{"compound": "ZrSiO4", "space_group": "I41/amd", "system": "La on Zr's site, charge 0, spin 1/2, about C1 symmetry, nucleus: Si with 4 O at 1.59 to 1.65 Å, 1.65 Å from the atom with the most spin", "method": "DD-PBE0 on HSE06 geometries", "remark": "the defect's images may have set the spin's place", "net unpaired spin inside the atomic Voronoi polyhedron [electrons]": -0.008}